Simulation summary

DFT-HSE06 gives In<sub>3</sub>GaAl<sub>3</sub>P<sub>7</sub> (Imm2) a calculated widest gap near the Fermi level of 2.057 eV and a calculated gap between filled and empty levels of 2.057 eV.
MACE-MPA-0 (machine-learned potential) gives the (100) surface of Pb4SnSe5 (C2/m) (12.4 Å film) a surface energy of 0.28 J/m².
DFT (LDA) predicts that the (110) surface of Co2AgAl3 (P4/mmm) (6.0 Å film) (remark: doubtful: it includes the strain energy of another functional's geometry) has a surface energy of 2.05 J/m².
DFT (LDA) predicts that a chlorine-for-selenium substitution (site 2 of 3) in Y<sub>6</sub>AsSe<sub>5</sub> (C2/m) (1-in-15 replacement) (remark: doubtful: it includes the strain energy of another functional's geometry) has a substitution energy of 0.87 eV.
DFT-r2SCAN predicts that a hafnium-for-vanadium substitution in CuMnVO<sub>4</sub> (Cmcm) (1-in-4 replacement) (remark: not the ground state) has a net spin moment of the cell of 19 μB and a largest spin moment on one atom of 4.431 μB.
SOGGA gives a copper-for-palladium substitution (next to 4 In, 6 Pd and 4 Zn) in Pd<sub>3</sub>ZnIn<sub>2</sub> (P4/mmm) (1-in-12 replacement) a density of states within about 0.4 eV of the Fermi level of 0.363 states/eV per atom.
DFT-PBEsol predicts that Ta<sub>2</sub>TeSe<sub>2</sub> (Pm) has a density of 10.29 g/cm³, a mean distance to the nearest neighbour of 2.610 Å, a lattice constant a of 6.735 Å, a lattice constant b of 3.438 Å, a lattice constant c of 9.377 Å and a β of the conventional cell of 105.6 °.
DFT-r2SCAN predicts that a La<sub>3</sub>Pt<sub>2</sub>NiIn<sub>3</sub>(10-10) slab (P-62m) (13.1 Å thick) has a density of states within about 0.2 eV of the Fermi level of 0.780 states/eV per atom.
rigid-ion Morse (force field) predicts that Ba<sub>2</sub>TiSnO<sub>6</sub> (Fm-3m) has a volume of 13.4 Å³ per atom.
rVV10 gives a neutral molybdenum vacancy defect (next to 3 S and 3 Se) in TaMoS<sub>3</sub>Se (P3m1) (relative to the pure elements, supercell of 36 atoms) a defect formation energy of 4.97 eV.
SevenNet-0 (machine-learned potential) gives a neutral arsenic vacancy defect (next to 4 Al) in InAl<sub>3</sub>As<sub>4</sub> (I2<sub>1</sub>2<sub>1</sub>2<sub>1</sub>) (relative to the pure elements, supercell of 32 atoms) a defect formation energy of 3.44 eV.
DFT-r2SCAN predicts that KLi<sub>2</sub>SbSe<sub>4</sub> (I-42m) has a hole mass (harmonic mean over directions) of 1.745 m_e.
AM05 gives a molybdenum-for-niobium substitution in ScNbO<sub>4</sub> (Pnc2) (1-in-4 replacement) a net spin moment of the cell of 1 μB and a largest spin moment on one atom of 0.727 μB.
r2SCAN+D3(BJ) predicts that a neutral Nb-on-Ta antisite in Ta2NbWS8 (P-6m2) (36-atom cell, from the pure elements) has a defect formation energy of 0.00 eV.
DFT-PBEsol predicts that a Ga<sub>2</sub>Al<sub>3</sub>P<sub>5</sub>(11-20) slab (R3m) (5.8 Å thick) has an electron affinity of 5.20 eV.
DFT-HSE06 predicts that a scandium-for-zirconium substitution in Zr<sub>2</sub>Co (I4/mcm) (1-in-16 replacement) has a substitution energy of 0.03 eV.
r2SCAN+rVV10 predicts that ZrPt<sub>2</sub>Se<sub>5</sub>Te (Cm) (remark: doubtful: it includes the strain energy of another functional's geometry) has an energy of formation of -0.71 eV per atom.
vdW-DF3-opt2 gives LaRhPdGa<sub>2</sub> (P4/nmm) a density of states within about 0.2 eV of the Fermi level of 0.549 states/eV per atom.
DFT-PBEsol gives BaPdGe (P213) a lowest optical phonon at the zone centre (negative if imaginary) of 51.95 cm⁻¹.
HSE06+D3 predicts that an ultrathin sheet of ScSbSe<sub>3</sub> (P2<sub>1</sub>/m) (1-layer) has an ionization potential of 5.69 eV.
DFT (LDA) predicts that a gold-for-rhodium substitution in Y<sub>2</sub>Ir<sub>3</sub>Rh (R-3m) (1-in-4 replacement) (remark: doubtful: it includes the strain energy of another functional's geometry) has a substitution energy of 0.44 eV.
DFT-r2SCAN gives a nitrogen-for-carbon substitution (next to 3 Mo and 3 Ti) in Ti<sub>2</sub>MoC<sub>2</sub>Si (P-6m2) (1-in-16 replacement) a lattice constant a of 3.071 Å, a lattice constant c of 17.43 Å, a mean distance from the doped site to its 6 nearest neighbours of 2.165 Å and a change in volume per atom of -0.174 %.
DFT (LDA) predicts that the (110) surface of TiCo2Si (Fm-3m) (8.0 Å film) has a net moment of 0.00 μB per atom.
DFT-PBEsol predicts that a mercury-for-cadmium substitution in CsMg<sub>2</sub>Cd<sub>2</sub>As<sub>3</sub> (Pmmm) (1-in-8 replacement) has a substitution energy of 0.30 eV.